Computed values

DFT (PBEsol) gives Bi-doped m-ZrO2 (P21/c), 12.5 cat% Bi, with 3.12% compensating O vacancies (unstressed, disorder represented by a single Zr28Bi4O62 quasirandom cell) (remark: not checked against measurements; the monoclinic phase is strongly distorted) a smallest pseudocubic lattice constant of 5.204 Å, a median of the three pseudocubic lattice parameters of 5.219 Å and a longest edge of the pseudocubic cell of 5.407 Å.